- an O vacancy in amorphous In-Zn oxide (In:Zn = 1:5), 150-atom sample no. 3: HSE06 (relaxed in HSE06) + transition-state theory with r²SCAN prefactors (remark: a learned potential made the glass; not checked against measurements; corrected for the glass's own relaxation; a lower path may be missing) log10 of the Arrhenius prefactor of the diffusivity in cm²/s for charge +2 between 100 and 400 °C -1.3
- H interstitial in amorphous InGaZnO₄ (cooling rate 270 K/ps), 168-atom sample no. 4: r²SCAN + transition-state theory (remark: a learned potential made the glass; the activation energy is too high, to judge by measurements) log10 of the Arrhenius prefactor of the diffusivity in cm²/s for charge +1 between 100 and 400 °C -2.5
- O-site vacancy in amorphous quaternary In–Ga–Zn–O, In:Ga:Zn = 2:1:3, 162-atom sample no. 1: HISS + transition-state theory with r²SCAN prefactors (remark: a learned potential made the glass; not checked against measurements; corrected for the glass's own relaxation) log10 of the Arrhenius prefactor of the diffusivity in cm²/s for charge +2 between 100 and 400 °C -0.8
- an O vacancy in amorphous In-Zn oxide (In:Zn = 1:3), 153-atom sample no. 2: HSE06 + transition-state theory with r²SCAN prefactors (remark: a learned potential made the glass; not checked against measurements) log10 of the Arrhenius prefactor of the diffusivity in cm²/s for charge +2 between 100 and 400 °C -0.6